compound, space group, case, functional, remark, result, experiment
HfWRuC, No. 187, -, PET-OMAD-S (machine-learned potential), -, average volume per atom 13.6 Å^3/atom, -
Nb2SnC MAX phase, No. 194, -, r²SCAN, -, density of electronic states g(E) within roughly 0.2 eV on either side of the Fermi level 0.401 states/eV per atom, -
CsCdH3, No. 221, -, r²SCAN, -, average volume per atom 15.9 Å^3/atom, -
TiTaMo2, P4mm, -, PBEsol, without LO-TO splitting, top zone-centre optical mode 281 1/cm, -
rock-salt ZrC, Fm-3m, +3% uniaxial strain along [110], PBEsol, -, theoretical energy gap 0.00 eV, -
delafossite CuAlO2, R-3m, +1.5% uniaxial strain along [11-20], PBEsol, -, unit cell dimension c 16.89 Å; ρ_calc 5.074 g cm⁻³; mean NN distance 1.867 Å; distance from aluminum to the closest atom in its first coordination shell 1.902 Å; maximum distance from Al to its first-shell neighbors 1.920 Å; mean transverse strain ε_trans -0.258 %, "unstrained CuAlO2 (delafossite, R-3m): a = 2.858, c = 16.958 Å; unstrained CuAlO2 (rhombohedral, R-3m): density = 5.104 g/cm³ (X-ray)"
matlockite-type BaFI, -, -, r²SCAN, doubtful, hole effective mass (harmonic mean over directions) 1.012 mₑ, -
TaRe, No. 129, -, WC, -, density of electronic states g(E) within roughly 0.2 eV on either side of the Fermi level 0.648 states/eV per atom; avg. Fermi velocity vF 3.923 10⁵ m/s, -
MoVC2, No. 164, -, LDA, -, density of electronic states g(E) within roughly 0.2 eV on either side of the Fermi level 0.712 states/eV per atom; avg. Fermi velocity vF 3.184 10⁵ m/s, -
NiRuAl2, No. 225, -, PET-OMAD-S (machine-learned potential), -, B0 183 GPa, -
body-centered cubic Rb, -, -, PBEsol, -, lattice parameter along the a axis 5.565 Å; ρ_calc 1.647 g cm⁻³; mean NN distance 4.820 Å; Rb–neighbour distance averaged over the 8 closest atoms 4.820 Å, "a = 5.7 Å (bcc), density = 1.53 g/cm³ (at STP)"
PdMg, No. 123, -, AM05, doubtful: it relaxed to a cell whose proportions differ from the given one's by over 8%, density of electronic states g(E) within roughly 0.2 eV on either side of the Fermi level 0.442 states/eV per atom; avg. Fermi velocity vF 7.996 10⁵ m/s, -
ordered ZnS0.5Te0.5, No. 160, (0001) in-plane biaxial strain of +2.25%, PBE, -, strain energy 8.712 meV per atom; average in-plane stress (σxx + σyy)/2 (tensile > 0) 2.369 GPa, -
zinc-blende BeS, F-43m, "+3% uniaxial strain along [111], other dimensions held", PBEsol, -, lowest zone-center optical phonon frequency (negative if imaginary) 536.5 1/cm, -
LiF, Fm-3m, -, PBE, -, theoretical Eg^dir 8.827 eV, band gap = 13.6 eV (NaCl structure)
NaP3, No. 166, -, PET-OMat-S (machine-learned potential), doubtful: it relaxed to a cell whose proportions differ from the given one's by over 8%, average volume per atom 32.5 Å^3/atom, -